DFT results

r2SCAN meta-GGA gives CsTaSb2O8 in C2/m (in the CsTaAs2O8 lattice) a mean NN distance of 1.964 angstrom and an average distance from the Sb site to its 4 nearest neighbors of 1.874 angstrom.

HSE06 hybrid DFT predicts that scandium(III) phosphate (ScPO4) in P6_222 (in the AlPO4 lattice) has a mean NN distance of 1.538 angstrom and an average distance from the Sc site to its 4 nearest neighbors of 1.829 angstrom.

rVV10 predicts that VZr3Se5Te3 in P3m1 (in the VPt3Se5Te3 lattice) has a mean NN distance of 2.682 angstrom and an average distance from the Zr site to its 6 nearest neighbors of 2.742 angstrom.

r2SCAN meta-GGA gives Mo4CrMn3 in P4/mmm (in the V4CrMn3 lattice) a mean NN distance of 2.479 angstrom and an average distance from the Mo site to its 8 nearest neighbors of 2.482 angstrom.